Calculated properties

With r2SCAN+rVV10, we obtain for barium strontium zirconium oxide (BaSrZr2O6) [#225] (remark: doubtful: it includes the strain energy of another functional's geometry) an energy relative to the Amm2 order of 2.655 meV/atom.